the ScGa/InP (001) contact was studied in r2SCAN with HSE06 band edges (remark: this method failed its lab check), where its electron barrier equals 0.22 eV and its hole barrier equals 1.12 eV. the fcc Cu (100)/tetragonal SrWO4 (001) interface was studied in r2SCAN+rVV10 with HSE06 band edges (remark: this method failed a lab check: a barrier's change between two metals on one substrate), where its electron barrier equals 1.16 eV and its hole barrier equals 4.78 eV. the monoclinic CuAl (10-1)/cubic AlP (100) interface was studied in r2SCAN+rVV10 with HSE06 band edges (remark: this method failed a lab check: a barrier's change between two metals on one substrate), where its electron barrier equals 0.68 eV and its hole barrier equals 1.58 eV. Within r2SCAN with HSE06 band edges, the Hf/BAs (001) contact (remark: this method failed a lab check: a barrier's change between two contacts on one III–V crystal; this method failed a lab check: a barrier's change between two nitrides or other such compounds on Si or Ge) is found to have an electron barrier of 1.28 eV and a hole barrier of 0.48 eV. the W2B/AlN (0001) contact was studied in r2SCAN with HSE06 band edges (remark: this method failed its lab check), where its electron barrier equals 2.31 eV and its hole barrier equals 3.30 eV. Within r2SCAN with hybrid band edges, after melting in r2SCAN, the a-ZrO2/InGaAs2 insulator-semiconductor interface (remark: this method failed its lab check) is found to have an electron barrier of 2.298 eV and a hole barrier of 2.629 eV. the Re/InGaP2 (110) contact was studied in r2SCAN with HSE06 band edges (remark: this method failed a lab check: a barrier's change between two contacts on one III–V crystal; this method failed a lab check: a barrier's change between two nitrides or other such compounds on Si or Ge), where its electron barrier equals 0.40 eV and its hole barrier equals 1.33 eV. Within r2SCAN with HSE06 band edges, the Ti5Si3/Si (110) contact, with Pt segregated at the interface (remark: this method failed its lab check) is found to have an electron barrier of 0.71 eV and a hole barrier of 0.41 eV. Cu(111) on AlF3(10−10) (rhombohedral trifluoride structure) was studied in r2SCAN+rVV10 with HSE06 band edges, where its electron barrier equals 2.82 eV. Within HSE06, H interstitial at the NiSi(010)/Si(001) interface (1.69×10¹⁴ per cm²) (remark: another sort of site lies lower; this method puts another site lower; an idealized interface; the same calculation in r2SCAN failed its lab check) is found to have an electron barrier of 0.54 eV and a hole barrier of 0.61 eV. Within r2SCAN+rVV10 with HSE06 band edges, monolayer PtSe2 on Co(0001) (remark: this method failed a lab check: a barrier's change between two contacts, against spectra) is found to have an electron barrier of 1.057 eV and a hole barrier of 0.684 eV. Within r2SCAN+rVV10 with HSE06 band edges, the TaN (110)/ZrSe2 monolayer contact (remark: this method failed a lab check: a barrier's change between two contacts, against spectra) is found to have an electron barrier of 0.271 eV and a hole barrier of 0.771 eV. V3Pd on diamond(001) was studied in r2SCAN with HSE06 band edges (remark: this method failed its lab check), where its electron barrier equals 3.74 eV and its hole barrier equals 1.56 eV. Within r2SCAN+rVV10 with HSE06 band edges, the delafossite PtCoO2 (01-12)/monoclinic ZrO2 (11-1) interface (remark: this method failed a lab check: a barrier's change between two metals on one substrate) is found to have an electron barrier of 2.12 eV and a hole barrier of 3.09 eV. Pt3In on Cd2SeTe(110) was studied in r2SCAN with HSE06 band edges (remark: this method failed its lab check), where its electron barrier equals 0.23 eV and its hole barrier equals 0.86 eV. the Bi (0001)/olivine-structured BeAl2O4 (101) interface was studied in r2SCAN+rVV10 with HSE06 band edges, where its electron barrier equals 4.73 eV.